DFT results

ωB97X-D3(BJ) gives gaseous SnMe2(SiH3) (name: dimethyl(silyl)tin) a zero-point energy of 2.632 eV.